DFT results

## the reaction MoO2(C2H5)F* → MoO2(C2H4)F* + H* on Mo(110)
harmonic transition-state theory on rev-vdW-DF2 results
remark: this method missed its lab check on barriers
log10 of the forward rate constant in s⁻¹ (200 °C): 9.2
log10 of the forward rate constant in s⁻¹ (300 °C): 9.7
log10 of the forward rate constant in s⁻¹ (400 °C): 10.2
log10 of the backward rate constant in s⁻¹ (300 °C, per site at unit coverages): 2.2